compound & space group & case & theory & remark & result & experimental value \\
\hline
BiGeTe3 & P-31m & - & vdW-DF-cx & - & computed band gap Eg 0.00 eV & - \\
NaSrP & P-62m & - & derived from HSE06, and from the study of doping limits (r2SCAN, against HSE06's band edges) & - & energy difference between the n-type and p-type doping limits 2.28 eV & - \\
ScSnH & Cmcm & - & r2SCAN meta-GGA & - & formation energy from the elements -0.45 eV per atom & - \\
TiZnAl2 & P4/mmm & (111) face & RPBE & - & RPBE-calculated nitrogen adsorption energy ΔE_N* -1.35 eV & - \\
SrLa8Ir5 & C2/m & (20-1) face & r2SCAN meta-GGA & - & γ_surf 0.54 J m⁻² & - \\
PbS3 & P21/m & - & HSE06 hybrid DFT & - & computed band gap Eg 0.44 eV & - \\
HgCdSbBr & Pmma & - & r2SCAN+rVV10 & - & bulk modulus B0 20 GPa & - \\
Y6N5 & C2/m & - & r2SCAN meta-GGA & - & cell volume per atom 16.2 Å^3/atom & - \\
Sr3Ag4Sn4 & Immm & - & r2SCAN+rVV10 & - & formation energy from the elements -0.47 eV per atom & - \\
Sr5Bi3O & Pnma & - & r2SCAN meta-GGA & - & formation energy from the elements -1.51 eV per atom & - \\
Mg & Fm-3m & - & r2SCAN+rVV10 & - & computed band gap Eg 0.00 eV & Mg (hex, P63/mmc): band gap = 0 eV (a metal, no gap) \\
ordered Na0.75Li0.25 & Immm & (112) face & r2SCAN meta-GGA & - & work function 2.86 eV & - \\
InAsTe3 & P21/c & - & r2SCAN+rVV10 & - & computed band gap Eg 0.38 eV & - \\
rhombohedral Bi2Te3 & - & - & r2SCAN+U+rVV10 & - & interlayer sliding barrier 2.91 meV/Å^2 & - \\
MgAl2O4 spinel & Fd-3m & O vacancy & the study of a defect (r2SCAN, against HSE06's band edges) & - & ΔHf of the defect at EF = E_VBM + Eg/2 in its most favorable growth limit 1.06 eV & - \\
LaNb7O12 & P21/c & interstitial Li & a hydrogen-like model (on r2SCAN's band mass) & a hydrogen-like estimate & donor energy level below the bottom of the conduction band 0.04 eV; depth ΔE of the deepest defect level from the closer of Ec and Ev 0.04 eV & - \\
La2MnTiO6 & P21/c & - & HSE06 hybrid DFT & - & computed band gap Eg 3.08 eV & - \\
Ga2GeTe4 & I-4 & start: r²SCAN & GW (G0W0@r2SCAN) & - & computed band gap Eg 0.74 eV & - \\
Nb36N37 & P-6m2 & no spin & r2SCAN meta-GGA & - & density ρ 8.09 g cm⁻³; energy of cohesion 6.86 eV per atom; Fermi-level density of states 0.112 per eV per atom & - \\
ZB GaAs & - & - & HSE06 hybrid DFT & - & computed band gap Eg 1.34 eV & band gap = 1.43 eV (sphalerite, at Γ) \\
Ag2HgGeTe2S2 & C2 & neutral Ag vacancy, Ag-rich & r2SCAN+rVV10 & - & energy of formation 0.41 eV & - \\
Ag2GaAlSe4 & I-4 & (101) face & HSE06, as a correction to r2SCAN+rVV10 & - & HSE06 ionization potential of the most stable surface 6.09 eV; EA (HSE06) 4.12 eV & - \\
HfCuSi2 & P4/nmm & - & r2SCAN meta-GGA & - & shear modulus 94 GPa; E 231 GPa & - \\
SbTeSe3 & P21/m & - & optB86b-vdW & - & net spin moment 0.00 Bohr magnetons per atom & - \\